Computed values

scalar-relativistic r²SCAN gives the gallium–rubidium neutral-atom pair in isolation (lowest electronic state found, classical scattering, repulsive part of the potential, Ga projectile on a stationary Rb target, lab-frame energy) (remark: not checked against measurements) a nuclear stopping power per unit atomic number density at 182 eV of 382 eV Å², a nuclear stopping power per unit atomic number density at 545 eV of 686 eV Å², a nuclear stopping power per unit atomic number density at 1816 eV of 1260 eV Å² and a nuclear stopping power per unit atomic number density at 5447 eV of 1980 eV Å².

CCSD(T)//ωB97X-D3(BJ) gives dissociative electron capture by gaseous WOCl2 to give WCl2⁻ and atomic oxygen (remark: not checked against measurements; some of this molecule's thresholds have a large triples correction; a ground state's spin is unsure) a thermodynamic threshold energy at 0 K of 5.65 eV.

r²SCAN with a full core hole gives an O atom (neighbours In at 2.08 Å (which has 5 O), In at 2.13 Å (6 O), In at 2.16 Å (5 O); 2.86 Å from the defect) at an O vacancy (charge 0; the missing O was bonded to 2 In and 2 Zn; nearest metals Zn at 1.6 Å, Zn at 1.9 Å, In at 2.1 Å, In at 2.5 Å and Ga at 3.4 Å) in amorphous mixed oxide of indium, gallium and zinc in the atomic proportions 2:1:1 (remark: such values missed their lab check; a learned potential made the glass) a change in oxygen K-edge X-ray absorption onset energy from that of the same atom without the defect of -0.33 eV and a shift of the intensity-weighted mean energy of the O K-edge absorption vs. the same atom with the defect absent of -0.07 eV.

rev-vdW-DF2 gives the reaction IrCl* → Ir* + Cl* on Ir(111) precovered with 7.8 CO per nm² (simulation cell of 1.03 nm² in the surface plane) (remark: this method puts whole depositions too far uphill; the layer rearranges into a higher form than its reference, and a lower one may exist) a surface reaction energy ΔE, each adsorbate in its own cell of 0.74 eV.

HSE06 on r²SCAN geometries gives an In atom (bonded to 5 O; 3.70 Å from the defect) at interstitial H (charge -1; as a hydroxyl; nearest metals In at 2.4 Å, In at 2.5 Å, In at 2.6 Å, In at 2.9 Å and In at 3.1 Å) in amorphous mixed oxide of indium, gallium and zinc in the atomic proportions 10:1:1 (remark: such values missed their lab check, which had only other elements; a learned potential made the glass; it may ionize in a larger cell; metals trap two of the electrons, and in HSE06 such forms are almost never as stable as charge +1) a C_Q(¹¹⁵In) of 136 MHz.

transition-state theory on ωB97M-V//r²SCAN+rVV10 predicts that tricarbonyl(1,3-cyclohexadiene)ruthenium adsorbed on a full inhibitor layer of acetic acid (bound by AcOH + NH2* → C2H3O2* + NH3; 4.3 per nm²), less one molecule per cell, on amorphous Si3N4 with 4.3 NH2 and 4.3 NH per nm² (1.16 nm² cell) (remark: not checked against measurements; one patch of a glass that a learned potential made; the slab has a lower form; with estimated vibrations) has an Arrhenius E_des for intact molecular desorption at 250 °C of 0.78 eV, a base-10 logarithm of the rate constant for desorption of the intact molecule in s⁻¹ at 150 °C of 8.7, a base-10 logarithm of the rate constant for desorption of the intact molecule in s⁻¹ at 250 °C of 10.5 and a base-10 logarithm of the rate constant for desorption of the intact molecule in s⁻¹ at 350 °C of 11.7.

r²SCAN-D4//PBE0-D3(BJ) predicts that the gas-phase reaction Ti(NMe2)3(NiPr2) → Ti(NMe2)3 + NiPr2 (remark: not checked against measurements) has a bond strength as the dissociation enthalpy at T = 298 K of 317.8 kJ/mol.

r²SCAN+rVV10 predicts that wurtzite AlN with Sc on 33.3% of the cation sites ((0001) film at 0% biaxial strain, one quasi-random Al32Sc16N48 cell) (remark: this method missed its lab check) has a kt^2 of 21.0 %.

HSE06 ΔSCF on r²SCAN+rVV10 geometries predicts that an O atom (bonded to H and C; accepting an H bond from O) of intact adsorbed hexafluoroacetylacetone (enol) on monoclinic HfO2(-111) hydroxylated to 2.3 bridged and 2.3 terminal OH groups/nm² (adsorbed at a surface density of 0.76 × 10¹⁴ per cm²) (remark: its lab check passed, but had no case like this; at best metastable, as a reacted form is lower; a bond of the surface opens) has a binding energy Eb of the oxygen 1s level with respect to the vacuum level of the surface without adsorbates (calibrated to one measured line) of 538.79 eV and an O 1s binding energy shift relative to the substrate peak of 3.59 eV.

B2GP-PLYP-D3(BJ)//ωB97X-D3(BJ) gives the gas-phase dissociative ionization e⁻ + ZrCl2(NEt2) → ZrCl2 + NEt2⁺ (rearranged) + 2 e⁻ (remark: not checked against measurements) a thermodynamic threshold energy at 0 K of 9.30 eV.

rev-vdW-DF2 gives the band of the rock of NH2 bonded to Al (mixed with the Al-N stretch of NH2 bonded to Al; motion of the slab's own bonds; 4 modes per cell) at the reacting site before the step N-H* + Hf(NEtMe)4 → N-Hf(NEtMe)3* + HNEtMe on AlN(10-10) slab with a single H adsorbed on every top-layer N and a single NH2 on every top-layer Al (lateral cell size 0.9 nm²) (remark: not checked against measurements; less sure, as it couples to atoms that were held) a per-cell infrared absorption intensity for light polarized normal to the surface of 62 km/mol.

r²SCAN + Boltzmann transport with a constant mean free path gives IrV2B2 (Pnnm, #58) (r2SCAN cell and atomic positions, with b > a > c) (remark: this method missed its lab check; a component's sign depends on the scattering that is assumed; the bands' parts of the mean Hall coefficient nearly cancel, so unequal scattering could change even its sign; so anisotropic that a polycrystal's value can lie far from the mean) an ordinary RH (B ∥ a, B → 0, 295 K) of -2.58 ×10⁻¹⁰ m³/C, an ordinary Hall coefficient for B ∥ b and ωcτ ≪ 1 at 295 K (RH < 0 for electrons) of 0.262 ×10⁻¹⁰ m³/C, an ordinary Hall coefficient R0 in the low-field limit (T = 295 K, H ∥ c, negative for electrons) of 0.304 ×10⁻¹⁰ m³/C and a direction-averaged initial slope dρ_H/dB of the ordinary Hall resistivity at 295 K (negative if electron-like) of -0.671 ×10⁻¹⁰ m³/C.